formula  symmetry  method  magnetic moment [μB/atom]
PaHf2O6  #136  GGA-PBE  0.11
BiPtSe  R3m  r2SCAN+D4  0.00
potassium chromium trifluoride  #152  GGA-PBE  0.80
Lu2AuO2F3  #166  HSE06  0.00